Calculated properties

compound	symmetry	case	theory	remark	transverse orbital magnetoresistance Δρ/ρ (averaged over three axes, with field times mean free path at 100 T nm) [%]	transverse orbital magnetoresistance Δρ/ρ (averaged over three axes, with field times mean free path at 1000 T nm) [%]	longitudinal orbital magnetoresistance Δρ/ρ (averaged over three axes, with field times mean free path at 100 T nm) [%]	longitudinal orbital magnetoresistance Δρ/ρ (averaged over three axes, with field times mean free path at 1000 T nm) [%]
CdGe2Y2	P4/mbm	r2SCAN-optimized geometry	r²SCAN+SOC + Boltzmann transport with a constant mean free path	not checked against measurements	2.5	60	0.82	13
Cu4Se3Tl	P4/mmm	r2SCAN-optimized geometry	r²SCAN + Boltzmann transport with a constant mean free path	not checked against measurements	1.4	58	0.79	28
ScNiGa2	Cmcm	r2SCAN structure, axes a < c < b	HSE06 + Boltzmann transport with a constant mean free path	not checked against measurements	1.2	27	0.38	9.0
Hg7Rb2	P-3m1	r2SCAN-optimized geometry	r²SCAN+SOC + Boltzmann transport with a constant mean free path	not checked against measurements	2.7	68	1.1	20
Cu2La	P6/mmm	r2SCAN-optimized geometry	HSE06 + Boltzmann transport with a constant mean free path	not checked against measurements	1.0	35	0.43	11
MgAlSi	Pnma	r2SCAN structure, axes b < a < c	PBEsol + Boltzmann transport with a constant mean free path	not checked against measurements	3.2	65	1.6	29
Zr2PdSb3	P-4m2	r2SCAN structure	HSE06 + Boltzmann transport with a constant mean free path	not checked against measurements	3.3	86	1.5	13
B2CaRh2	Fddd	crystal structure from r²SCAN, cell edges a, b, c in order of increasing length	HSE06 + Boltzmann transport with a constant mean free path	not checked against measurements	2.2	76	0.65	15
CoHfP	Pnma	r2SCAN-optimized geometry with lattice parameters b < a < c	r²SCAN+SOC + Boltzmann transport with a constant mean free path	not checked against measurements; its Fermi surface is small, so slight doping could change this greatly	4.9	170	0.78	12
Ba2BiSb2	Immm	crystal structure from r²SCAN, cell edges a, b, c in order of increasing length	r²SCAN+SOC + Boltzmann transport with a constant mean free path	not checked against measurements; without dispersion, so weakly bound layers or chains may lie too far apart	0.72	23	0.44	11
Ge3Lu5	P63/mcm	r2SCAN-optimized geometry	r²SCAN+SOC + Boltzmann transport with a constant mean free path	not checked against measurements	2.0	46	0.73	14
MgPt5As	P4/mmm	r2SCAN structure	PBEsol + Boltzmann transport with a constant mean free path	not checked against measurements	1.4	30	0.41	12
CaZn2	Imma	crystal structure from r²SCAN, cell edges a, b, c in order of increasing length	PBEsol + Boltzmann transport with a constant mean free path	not checked against measurements	2.8	60	1.8	28
AlZr2	I4/mcm	r2SCAN-optimized geometry	r²SCAN + Boltzmann transport with a constant mean free path	not checked against measurements	3.0	61	1.5	21
Bi4I	C2/m	structure optimized with r2SCAN, axes chosen so that a > c > b	r²SCAN+SOC + Boltzmann transport with a constant mean free path	not checked against measurements; without dispersion, so weakly bound layers or chains may lie too far apart	3.9	110	2.3	51
LaNiSi	I41md	r2SCAN-optimized geometry	HSE06 + Boltzmann transport with a constant mean free path	not checked against measurements	1.1	30	0.39	9.3
Al3LuNi2	P6/mmm	r2SCAN-optimized geometry	PBEsol + Boltzmann transport with a constant mean free path	not checked against measurements	6.0	99	2.7	32
Cu2Se2Tl	I4/mmm	r2SCAN-optimized geometry	HSE06 + Boltzmann transport with a constant mean free path	not checked against measurements	0.97	38	0.59	22
W3CoB3	Cmcm	r2SCAN structure, axes a < b < c	r²SCAN+SOC + Boltzmann transport with a constant mean free path	not checked against measurements	3.2	76	1.2	21
BiCaCu	P63/mmc	r2SCAN-optimized geometry	r²SCAN+SOC + Boltzmann transport with a constant mean free path	not checked against measurements; without dispersion, so weakly bound layers or chains may lie too far apart; its Fermi surface is small, so slight doping could change this greatly; it has a gap, or nearly one, in some functional, so may be no metal	3.4	170	0.72	10
1T-RhTe2	P-3m1	r2SCAN structure	PBEsol + Boltzmann transport with a constant mean free path	not checked against measurements; without dispersion, so weakly bound layers or chains may lie too far apart	0.79	25	0.59	24
AgLuSi	P-62m	r2SCAN-optimized geometry	r²SCAN+SOC + Boltzmann transport with a constant mean free path	not checked against measurements	2.3	88	0.59	13
K2Mg5Sn3	I4/mmm	r2SCAN-optimized geometry	LAK + Boltzmann transport with a constant mean free path	not checked against measurements	5.4	120	2.8	35
AuTl2	I4/mcm	r2SCAN-optimized geometry	r²SCAN+SOC + Boltzmann transport with a constant mean free path	not checked against measurements	2.5	73	1.1	22
Cu4NaS4	P-3m1	r2SCAN-optimized geometry	PBEsol + Boltzmann transport with a constant mean free path	not checked against measurements	1.1	47	1.6	32
Lu5Pb3	P63/mcm	r2SCAN-optimized geometry	LAK + Boltzmann transport with a constant mean free path	not checked against measurements	3.2	66	1.3	22
Lu2Ni2In	P4/mbm	r2SCAN structure	r²SCAN+SOC + Boltzmann transport with a constant mean free path	not checked against measurements	3.0	70	0.70	10
CdHf2	I4/mmm	r2SCAN-optimized geometry	PBEsol + Boltzmann transport with a constant mean free path	not checked against measurements	1.4	53	0.71	16
monoclinic niobium ditelluride	-	structure optimized with r2SCAN, axes chosen so that a > c > b	HSE06 + Boltzmann transport with a constant mean free path	not checked against measurements; without dispersion, so weakly bound layers or chains may lie too far apart	3.1	62	2.2	36
ZrPdSb	Pnma	r2SCAN structure, axes b < a < c	r²SCAN+SOC + Boltzmann transport with a constant mean free path	not checked against measurements	4.4	85	1.6	26
LaRhZn	Pnma	r2SCAN structure, axes b < a < c	HSE06 + Boltzmann transport with a constant mean free path	not checked against measurements	2.9	55	1.3	26
Pd3Te2	Cmcm	r2SCAN structure, axes a < c < b	r²SCAN+SOC + Boltzmann transport with a constant mean free path	not checked against measurements	2.9	72	1.3	22